DFT results

Within rev-vdW-DF2, an atom of hydrogen bound to the silicon-terminated (10-12) face of NbSi$_{2}$ already covered with 5.9 carbon atoms per square nanometer (1.53 nm² of surface per periodic cell) (remark: the surface itself rearranges; the layer rearranges into a lower form than its reference; the layer has a lower arrangement that the search missed; the search may have missed a lower arrangement of the layer; the layer is metastable) is found to have an adsorbate net charge from Bader charge analysis of -0.54 e, a Δφ on adsorption of -0.02 eV and a highest adsorbate normal-mode frequency (harmonic approximation) of 1256 cm-1.

The B step (close-packed, with a triangular microfacet) on the (111) surface of nickel disilicide (fluorite structure, unreconstructed, single-layer step) was studied in RPBE on rescaled PBEsol geometries (remark: not checked against measurements; not converged with the slab's thickness or the k-mesh; not resolved from the numerical error), where its step-step interaction coefficient A (energy per unit length A/w², terrace width w) equals 36 meV Å.

Within hybrid DFT (HSE06), a nitrogen substitutional on oxygen next to a scandium substitutional on hafnium (NO–ScHf) in ordered Hf$_{0.5}$Zr$_{0.5}$O$_{2}$ in Pc, no. 7 (polar orthorhombic phase, Hf and Zr in alternate (001) planes, charge +1, spin 1/2, on the O site with 2 Hf and 1 Zr at a mean 2.11 Å, about C1 symmetry, nucleus: O with 2 Zr at 2.04 to 2.15 Å and 1 Hf at 2.09 Å, 2.58 Å from the atom with the most spin) is found to have an a$_{iso}$(¹⁷O) of -9.10 MHz, an axial component of the ¹⁷O hyperfine tensor, (A∥ − A$_{iso}$)/2 of -4.93 MHz, a nuclear quadrupole coupling constant of ¹⁷O of 1.75 MHz, an EFG asymmetry parameter η of 0.21, a Voronoi atomic spin population ρ of 0.029 electrons and a spin-up minus spin-down s occupation in the atom's PAW sphere of 0.001 electrons.

An ordered monolayer of the alkyne C8H6 (R-C≡CH → RCC* + ½ H2, R = phenyl) on bare Co(0001) (3.17 molecules per nm², 1 per cell) was studied in r2SCAN+rVV10 on rev-vdW-DF2 geometries (remark: not checked against measurements), where its grafting energy per molecule from the vapour onto the ungrafted surface (favourable when negative) equals -2.36 eV and its work function of the bare surface equals 5.10 eV.

Within HISS, interstitial O near the interface of amorphous HfO2 on amorphous Al2O3 (3.1 Å into the amorphous HfO2 from interface 1, bonded to 2 Hf + 1 O at charge +2, bonded to 3 Hf at charge -2, Fermi level at the VBM of amorphous HfO2, against O2 molecules) (remark: one site in one model; includes a wider rearrangement of the stack; the defect moves or rebonds away from this site; not converged with the cell's size; not checked against measurements) is found to have a defect formation energy in charge state 0 of 0.66 eV and a defect formation energy in charge state -1 of 3.12 eV.

Within BEEF-vdW on rev-vdW-DF2 geometries, an ordered monolayer of the carboxylic acid C9H18O2 (R-COOH → RCOO* + ½ H2, R = octyl) on bare (100)-oriented ZrN surface (surface density 3.82 molecules per nm², 2 in each cell) (remark: not checked against measurements) is found to have a grafting energy per molecule from the vapour onto the ungrafted surface (favourable when negative) of -3.33 eV and a work function of the bare surface of 2.70 eV.

the gas-phase dissociative ionization e⁻ + SeCl(OSiMe3) → SeCl + OSiMe3⁺ (rearranged) + 2 e⁻ was studied in B2GP-PLYP-D3(BJ)//ωB97X-D3(BJ) (remark: not checked against measurements), where its thermochemical reaction threshold ΔE(0 K) equals 8.80 eV.

Randomly placed Mo atoms on W sites in W in Im-3m (6.0 per 100 lattice sites, atoms at rest, averaged over directions) was studied in LDA + Kubo-Greenwood on PBEsol geometries (remark: the extrapolation to zero broadening is over 20% unsure; may be somewhat high, as the method gives the perfect crystal a resistivity too; spin-orbit coupling, which is left out, would probably raise it), where its ρ$_{0}$ equals 0.44 micro-ohm cm and its residual resistivity per unit defect concentration equals 0.073 μΩ cm per % of sites.

Within r2SCAN ΔSCF on HSE06 geometries, an O atom (bonded to 2 Si at 1.60 Å with an angle of 152°; 2.6 Å from the defect's centre; 2.9 Å into the amorphous SiO2 from the SiO2/HfO2 interface nearest the channel's upper face) at interstitial O (charge 0; 1.1 Å into the amorphous SiO2 from the Si/SiO2 interface at the channel's upper face) in a stack of HfO2/SiO2 on Si(001) (remark: atoms' shifts narrowly missed their lab check; one small model of the interface; atoms move off their sites) is found to have an O 1s binding energy shift with respect to the same atom without the defect of -0.01 eV.

An osmium substitutional on germanium (OsGe) in rutile germanium(IV) oxide (lowest formation energy configuration for each q) was studied in DD-r2SCAN (remark: the spin is unsure; not checked against measurements), where its relaxation volume ΔV$_{rel}$ of the +1 charge state, Fermi energy at the valence band edge equals 5.3 Å³ and its Ω$_{rel}$ for q = +1 with E$_{F}$ at the conduction-band minimum equals 13.7 Å³.

An added Sn atom in orthorhombic titanium disilicide in Fddd, no. 70 (on a Si site, having kicked out the Si atom) was studied in DFT (r2SCAN), where its Bader charge on Sn equals -0.29 e, its magnetic moment on the Sn atom equals 0 μB, its defect relaxation volume equals 28.1 Å³, its shortest Sn-Ti interatomic distance equals 2.65 Å and its shortest Sn-Si interatomic distance equals 2.65 Å.

the step Ti(c-CCHCHCHCH)Cl$_{3}$(ad) → TiCl$_{3}$(ad) + c-CCHCHCHCH(ad) at the Si/Ti-terminated (0001) face of Ti$_{5}$Si$_{3}$ was studied in rev-vdW-DF2 (remark: the program warned about an electronic state), where its Ti-C bond length in the transition state (breaking bond) equals 3.59 Å, its transition-state imaginary-mode wavenumber with immobile slab atoms, sign dropped equals 123 cm-1, its net atomic Bader charges summed over the adsorbate in the transition state equals -1.64 e and its ZPE correction to the forward barrier equals 0.01 eV.

Within harmonic transition-state theory on r2SCAN+rVV10//rev-vdW-DF2, the reaction Ru(CH2CHCH2)2(cod)* → Ru(CH2CHCH2)2* + cod* on Ru(0001) precovered with 7.5 CO per nm² (1.59 nm² cell, cod: 1,5-cyclooctadiene) (remark: the same calculation in rev-vdW-DF2 missed its lab check on clean surfaces' barriers; only an estimate, as no saddle converged; may be too fast, as any rise to the separated fragments isn't counted) is found to have a log10 of the forward rate constant in s⁻¹ at 200 °C of -10.3, a log10 of the forward rate constant in s⁻¹ at 300 °C of -6.0, a log10 of the forward rate constant in s⁻¹ at 400 °C of -3.0 and a decadic logarithm of the reactive sticking coefficient at 300 °C in the absence of blocking by the layer of -5.2.

A carbon substitutional on oxygen next to a silicon substitutional on hafnium (CO–SiHf) in m-hafnium(IV) oxide (O site surrounded by 4 Hf atoms averaging 2.20 Å away, m$_{tot}$(q = +2) = 0 μB, m$_{tot}$(q = +1) = 1 μB, q = +2 not in its ground-state configuration) was studied in HISS (remark: it has rearranged away from the named sites; one charge is never the lowest (negative U)), where its generalized coordinate change ΔQ, charge states +2/+1 equals 2.82 amu^½ Å and its peak atomic displacement for the +2/+1 charge-state pair equals 0.15 Å.

A hafnium substitutional on silicon next to a nitrogen substitutional on oxygen (HfSi–NO) in low quartz (silicon(IV) oxide) (charge +1, spin 1, about C1 symmetry, nucleus: Si with 3 O at 1.59 to 1.60 Å and 1 N at 1.81 Å, 1.81 Å from the atom with the most spin) was studied in PBEsol on HSE06 geometries, where its Voronoi atomic spin population ρ equals 0.011 electrons.

An O atom (bonded to 2 In and 1 Ga; 3.43 Å from the defect) at an O vacancy with one H 4.1 Å away (charge -1; as H on metal; the missing O was bonded to 2 Ga and 1 Zn; the metals nearest to the vacant site are In at 2.0 Å, In at 2.1 Å, In at 2.4 Å, Ga at 2.8 Å and Ga at 3.5 Å) in InGaZnO$_{4}$ (amorphous) was studied in HSE06 on r2SCAN geometries (remark: such values missed their lab check; a learned potential made the glass; it may ionize in a larger cell; metals trap two of the electrons, and in HSE06 such forms are almost never as stable as charge +1), where its ¹⁷O quadrupole coupling constant (C_Q) equals 5.75 MHz.